Crystal, Space group, Theory, Remark, Average volume per atom [A^3/atom]
LuCu₂InO₄, #164, DFT (PBE), doubtful, 14.6